{"compound": "orthorhombic I1 O3 Rb1", "space_group": "Pmn21", "system": "(1 1 0) face, 10.9 Å thick layer", "method": "LDA", "electron affinity [eV]": 2.7}